Simulation summary

| crystal | symmetry | case | functional | remark | result |
|---|---|---|---|---|---|
| AlZnBO4 | I-4, #82 | - | SevenNet-0 (machine-learned potential) | - | elastic tensor component C44 74.66 GPa; Poisson's ratio (Voigt–Reuss–Hill average) 0.308; longitudinal sound speed in the polycrystalline material 7.606 km/s; isotropic aggregate VS 4.009 km/s; ΘD (elastic) 609.9 K |
| Sn2Pb3S3Se2 | R3m, #160 | pressure: 1 GPa | PBEsol | without LO-TO splitting | maximum zone-center phonon frequency (no LO-TO splitting) 231 cm-1 |
| Cd4BeTe5 | I-4, #82 | - | r2SCAN | - | formation energy from the elements -0.53 eV/atom |
| half-Heusler TaFeSb | F-43m | - | PBEsol | - | static dielectric constant 35.6 |
| CaH2CdO2Cl2 | P3m1, #156 | - | HSE06 | - | volume 15.9 Å3/atom |
| NSe2O | P-1, #2 | pressure: 1 GPa | HSE06+D3(BJ) | - | theoretical smallest direct gap 1.976 eV |
| MgKBN2 | I-4m2, #119 | - | r2SCAN | - | volume 18.4 Å3/atom |
| SbN9 | R-3, #148 | pressure: 2 GPa | r2SCAN+rVV10 | - | theoretical band gap 2.81 eV |